{"formula": "CdAl4As4S", "sg": "R3m", "case": "+0.75% biaxial strain in the (0001) plane", "xc": "PET-MAD-S 1.6 (machine-learned potential)", "mean phonon thermal conductivity κph at a temperature of 300 K [W/m-K]": 19.83, "lattice contribution to the thermal conductivity normal to the c axis at 300 K [W/m-K]": 25.79, "average κL at 300 K (isotopically pure) [W/m-K]": 20.11}